First-principles data

monoclinic LuSeO3F [P21/m, #11]; HSE; volume: 16.2 Å³ per atom
orthorhombic In2AlSb3 [Imm2, #44]; GGA-PBEsol; volume: 32.6 Å³ per atom